Computed values

When a neutral vacant C site (Va(C)) in zirconium carbosulfide MAX phase (P6_3/mmc) (32-atom supercell, elemental reference states) is calculated with PBEsol, the ΔEf is 3.05 eV.

Experimentally, HAlO2 (boehmite, Cmcm) has a mean surface energy of 0.5 J/m². We ran PBEsol on the (001) surface of HAlO2 (Pa-3) (4.8 Å film) and found that its E_surf is 0.60 J/m².

We ran r²SCANh on a neutral vacant Cs site (Va(Cs)) (site 2 of 2) in Cs4IrPtF12 (cesium iridium platinum fluoride) (P-3m1) (36-site supercell) and found that its calculated max. energy gap near EF is 1.579 eV, its calculated energy gap between occupied and unoccupied states is 0.000 eV, its total spin moment per cell is 3 μ_B and its largest on-site spin moment is 0.785 μ_B.

When LaNdZr2O7 (lanthanum neodymium zirconium oxide) (Imma) is calculated with PBEsol, the volume is 13.8 Å3/atom.

When ordered HgTe0.25Se0.75 (P-43m) is calculated with r²SCAN+D3(BJ)-ATM, the formation energy from the elements is -0.22 eV atom⁻¹.

We ran HSE06@PBE on the (010) surface plane of NaLiY2Se4 (sodium lithium yttrium selenide) (C2/m) (film thickness 4.1 Å) and found that its E_vac − E_VBM is 6.09 eV.

We ran PBE on GaAlSbBi (Cm) and found that its volume is 31.7 Å3/atom.

Measurements on Sb (rhombohedral, R-3m) find a vacancy formation energy of 1.4 eV. We ran PBE on a neutral monovacancy (Va(Sb)) in rhombohedral antimony (32-atom supercell, elemental reference states) (remark: doubtful: it includes the strain energy of another functional's geometry) and found that its ΔEf is 1.04 eV.

When a Sb2AsS2(110) slab (C2/m) (film thickness 3.7 Å) is calculated with PBEsol, the electron affinity is 4.89 eV.

We ran LDA on a Hf2N2O(001) slab (C2/c) (film thickness 4.8 Å) and found that its E_vac − E_VBM is 2.93 eV.

We ran LDA on a two-dimensional (2D) nanosheet of BiSb5Se2Te7 (Cm) (2 layers thick) (remark: doubtful) and found that its electron affinity is 4.69 eV.

Measurements on GaP (F-43m) find a surface energy of 2.6 J/m² (single crystal, (100) face, indentation bend fracture). When the (10-10) surface of wurtzite GaP (P63mc) (13.5 Å film) is calculated with PBE, the E_surf is 0.64 J/m².

We ran PBEsol on the (110) surface plane of LiVF4 (lithium vanadium fluoride) (I4_1/a) (film thickness 5.1 Å) and found that its electron affinity is 5.10 eV.

We ran r²SCAN+rVV10 on an ordered PbSe0.2Te0.8(11-20) slab (R-3m) (film thickness 4.5 Å) and found that its E_vac − E_VBM is 4.85 eV.

When a NaCl-type cesium iodide(001) slab (film thickness 3.8 Å) is calculated with PBE (remark: doubtful: it includes the strain energy of another functional's geometry), the E_surf is 0.07 J/m².

We ran LDA on the (001) surface plane of HfTa2Si6 (hafnium tantalum silicide) (C222) (film thickness 19.9 Å) and found that its density of states N(E) averaged over approximately EF ± 0.2 eV is 0.428 states/eV per atom.